Formula  Space group  System  Method  Remark  Result
β-gallium oxide  No. 12  complex formed by a Li interstitial and a Fe substitutional on Ga, lowest-energy structure taken separately for each charge  DD-r2SCAN  the pair may not be bound; the supercell may bias an open shell's anisotropy; not checked against measurements  slope of defect formation energy vs. (001) biaxial tensile strain, charge state +2, Fermi level at VBM -126 meV/%; rate of change of formation energy with axial tensile strain, stress applied along [100] only, charge +2, electron chemical potential at the valence band maximum -67 meV/%
bixbyite indium oxide  No. 206  complex formed by a Zr substitutional on In and a Zn substitutional on In, lowest-energy structure taken separately for each charge  HSE06  the pair may not be bound; the supercell may bias an open shell's anisotropy; not checked against measurements  lowest (most negative or least positive) strain derivative of the formation energy among defect orientations, (001) biaxial tension, charge state +2, Fermi level at the valence band maximum -22 meV/%; biaxial strain coefficient of the defect formation energy ((001) plane, tensile positive), highest value over all orientations, charge state +2, Fermi energy at the valence-band edge 71 meV/%; strain derivative of the defect formation energy for uniaxial stress along [110] (tensile strain positive), charge state +2, EF at the VBM, minimum over defect orientations -8 meV/%; max ∂E_form/∂ε for [110] uniaxial stress, tension positive, maximum taken over orientations, charge state q = +2, εF = VBM 35 meV/%
monoclinic zirconia  No. 14  complex formed by a Cl substitutional on O and a Ca substitutional on Zr, lowest-energy structure taken separately for each charge  r2SCAN  the supercell may bias an open shell's anisotropy; unreliable, as a carrier is only weakly bound; not checked against measurements  slope of defect formation energy vs. (001) biaxial tensile strain, charge state -2, Fermi level at VBM -426 meV/%; rate of change of formation energy with axial tensile strain, stress applied along [100] only, charge -2, electron chemical potential at the valence band maximum -135 meV/%
baddeleyite-type hafnium oxide  -  complex formed by a N substitutional on O and a N substitutional on O, lowest-energy structure taken separately for each charge  DD-r2SCAN  the supercell may bias an open shell's anisotropy; not checked against measurements  slope of defect formation energy vs. (001) biaxial tensile strain, charge state +3, Fermi level at VBM -23 meV/%; rate of change of formation energy with axial tensile strain, stress applied along [100] only, charge +3, electron chemical potential at the valence band maximum 42 meV/%
alpha-alumina  -  complex formed by a Zn substitutional on Al and a C substitutional on Al, lowest-energy structure taken separately for each charge  DD-r2SCAN  the supercell may bias an open shell's anisotropy; not checked against measurements  slope of defect formation energy vs. (001) biaxial tensile strain, charge state +1, Fermi level at VBM 3 meV/%; strain derivative of the defect formation energy for uniaxial stress along [100] (tensile strain positive), charge state +1, EF at the VBM, minimum over defect orientations -14 meV/%; max ∂E_form/∂ε for [100] uniaxial stress, tension positive, maximum taken over orientations, charge state q = +1, εF = VBM 11 meV/%
α-quartz silica  No. 154  complex formed by a Na interstitial and a C substitutional on Si, lowest-energy structure taken separately for each charge  DD-r2SCAN  the supercell may bias an open shell's anisotropy; not checked against measurements  dE_f/dε for biaxial strain in the (001) plane, tension positive, q = 0 -77 meV/%; lowest slope of formation energy vs. tensile strain among defect orientations, uniaxial stress along [100], charge 0 -42 meV/%; strain derivative of the defect formation energy for uniaxial stress along [100] (tensile strain positive), charge state 0, maximum over defect orientations -26 meV/%
MgO  Fm-3m  Al on Mg's site next to a vacancy of Mg, in its lowest form at each charge  DD-r2SCAN  the supercell may bias an open shell's anisotropy; not checked against measurements  lowest (most negative or least positive) strain derivative of the formation energy among defect orientations, (001) biaxial tension, q = 0 28 meV/%; max. slope of formation energy vs. (001) biaxial tensile strain across orientational variants of the defect, charge 0 42 meV/%; lowest slope of formation energy vs. tensile strain among defect orientations, uniaxial stress along [110], charge 0 -1 meV/%; strain derivative of the defect formation energy for uniaxial stress along [110] (tensile strain positive), charge state 0, maximum over defect orientations 27 meV/%
tetragonal germanium dioxide  -  complex formed by a Ga substitutional on Ge and a Ga substitutional on Ge, lowest-energy structure taken separately for each charge  DD-r2SCAN  the supercell may bias an open shell's anisotropy; not checked against measurements  dE_f/dε for biaxial strain in the (001) plane, tension positive, q = 0 -139 meV/%; strain derivative of the defect formation energy under uniaxial tension along [100], charge state 0 -36 meV/%